{"compound": "rutile titania", "system": "titanium-site ruthenium, charge +3, spin 1/2, about Cs symmetry, nucleus: Ti with 6 O at 1.84 to 2.11 Å, 3.09 Å from the atom with the most spin, mean of 2 alike", "method": "HSE", "remark": "hardly checked against measurements for such a metal", "smallest-magnitude principal value of the ⁴⁷Ti hyperfine tensor [MHz]": -7.61, "⁴⁷Ti hyperfine matrix eigenvalue with the second-largest absolute value [MHz]": -8.52, "principal titanium-47 hyperfine parameter of greatest magnitude [MHz]": -13.2, "core contribution to A_iso(⁴⁷Ti) [MHz]": 0.36}